Crystal & Space group & System & Theory & Remark & Result \\
\hline
HfTa2V3C6 & No. 123 & - & LDA & - & density of states within about 0.4 eV of the Fermi level 0.507 states/eV per atom \\
CrO2 & Pa-3 & - & TM & - & density of states within about 0.4 eV of the Fermi level 0.254 states/eV per atom; spin polarisation near the Fermi level 99.94 %; largest spin moment on one atom 2.313 μB \\
FePb & No. 65 & - & HISS & - & density of states within about 0.4 eV of the Fermi level 0.302 states/eV per atom; spin polarisation near the Fermi level 8.80 %; largest spin moment on one atom 3.137 μB \\
Mn2FeHf3Sb6 & No. 162 & - & r²SCAN & - & density of states within about 0.4 eV of the Fermi level 0.443 states/eV per atom; spin polarisation near the Fermi level -13.49 %; highest zone-centre vibration of the computed cell 200.1 cm⁻¹; largest spin moment on one atom 4.074 μB; energy of mixing from MnHfSb2 and FeHfSb2 in the P-3m1 structure -13.56 meV/atom \\
TiO3 & R-3c & on the lattice of IrO3 & vdW-DF & doubtful: a missing or small moment may come from starting with too little spin, or none & density of states within about 0.4 eV of the Fermi level 1.355 states/eV per atom; largest spin moment on one atom 0.000 μB \\
Hf3WSe5Te3 & No. 156 & - & LDA & - & density of states within about 0.4 eV of the Fermi level 0.329 states/eV per atom \\
Ba3Fe2S6 & I4/mmm & - & PBEsol & not the ground state & density of states within about 0.4 eV of the Fermi level 0.677 states/eV per atom; spin polarisation near the Fermi level -53.76 %; largest spin moment on one atom 3.120 μB \\
Au3LiZn2 & No. 123 & - & HSE06 & - & density of states within about 0.4 eV of the Fermi level 0.225 states/eV per atom \\